Calculated properties

r2SCAN meta-GGA gives the (110) surface of SnV4O12 (C2) (remark: may be polar) a surface energy of 0.52 J/m². r2SCAN+rVV10 gives a (0 1 0) slab of Ba3P4 (Fdd2, #43) a surface energy of 0.64 J/m². r2SCAN meta-GGA predicts that a (1 1 1) slab of Tl2PbBi (P4mm, #99) has a surface energy of 0.32 J/m². r2SCAN+U predicts that the (111) surface of BiNiO(AsO4) (P21/c) has a surface energy of 0.69 J/m². r2SCAN meta-GGA predicts that the (111) surface of Pb5Zr4TiO15 (Cm) has a surface energy of 0.95 J/m². r2SCAN meta-GGA gives a (1 1 0) slab of CsNd2CuSe4 (Cmcm, #63) a surface energy of 0.46 J/m². r2SCAN meta-GGA predicts that a (1 3 0) slab of ZrRhCu (Cmcm, #63) has a surface energy of 1.67 J/m². r2SCAN+rVV10 gives the (001) surface of realgar (As4S4) (P21/c) (remark: perhaps lowered by a distortion) a surface energy of 0.21 J/m². r2SCAN meta-GGA predicts that the (001) surface of Y15TiO16(O2)8 (Cm) has a surface energy of 0.87 J/m². r2SCAN meta-GGA predicts that a (02-21) slab of ordered Sn0.9375Ge0.0625S2 (R-3m, #166) has a surface energy of 0.40 J/m². r2SCAN+rVV10 gives a (1 0 -1) slab of LiSiF5 (C2/c, #15) a surface energy of 0.32 J/m². r2SCAN meta-GGA predicts that a (1 0 0) slab of La17TiSn6O36 (P1, #1) has a surface energy of 0.67 J/m². DFT (PBEsol) gives the (20-21) surface of LaMgPd (P-62m) a surface energy of 1.04 J/m². r2SCAN meta-GGA predicts that a (11-20) slab of Ta3Mo2 (R-3m, #166) has a surface energy of 2.87 J/m². r2SCAN meta-GGA predicts that a (1 0 1) slab of Na4UMo4O16 (I41/a, #88) has a surface energy of 0.41 J/m². r2SCAN+rVV10 predicts that a (1 1 1) slab of Cu4HfTe4 (P-43m, #215) (remark: may be polar) has a surface energy of 0.56 J/m². r2SCAN+rVV10 gives the (10-12) surface of La5Pb3 (P63/mcm) a surface energy of 0.91 J/m². r2SCAN+U+rVV10 predicts that a (1 0 1) slab of anatase (titanium(IV) oxide) has a surface energy of 0.89 J/m². Experiment gives TiO2 (anatase, I41/amd) a mean surface energy of 0.7 J/m². r2SCAN+rVV10 predicts that a (2 2 -1) slab of Cu2ZnSnTe2Se2 (C2, #5) has a surface energy of 0.49 J/m². DFT-LDA gives a (10-11) slab of ordered Hf2Ga0.5Al0.5C (P-6m2, #187) a surface energy of 2.37 J/m². r2SCAN meta-GGA predicts that a (1 1 0) slab of Sr3Pb2MgO8 (Pm, #6) has a surface energy of 0.82 J/m². r2SCAN meta-GGA gives the (011) surface of LaNbN2 (Pnma) a surface energy of 1.42 J/m². r2SCAN meta-GGA predicts that a (0 0 1) slab of Cu19Sn16 (P1, #1) has a surface energy of 0.89 J/m². r2SCAN meta-GGA gives a (0 1 2) slab of YPdCu (Pmma, #51) a surface energy of 1.17 J/m². r2SCAN+rVV10 gives the (100) surface of Sr2GeSe4 (Ama2) a surface energy of 0.55 J/m². r2SCAN meta-GGA gives a (1 1 0) slab of Ga7Al24AsN32 (Cm, #8) a surface energy of 1.91 J/m². r2SCAN+rVV10 predicts that a (11-23) slab of Si2BAs (R3m, #160) (remark: may be polar) has a surface energy of 1.36 J/m². r2SCAN+U gives the (111) surface of Mg3(AsO4)2 (Cmce) a surface energy of 1.22 J/m². r2SCAN+U gives a (1 0 0) slab of σ-dinickel diphosphate a surface energy of 0.91 J/m². r2SCAN+rVV10 gives a (01-18) slab of HgTl2Te (R-3m, #166) a surface energy of 0.39 J/m². r2SCAN+rVV10 gives a (1 1 1) slab of dithiobiurea (C2/c, #15) a surface energy of 0.22 J/m². r2SCAN+rVV10 predicts that a (10-13) slab of Ca5Nb4O15 (P-3m1, #164) has a surface energy of 0.95 J/m².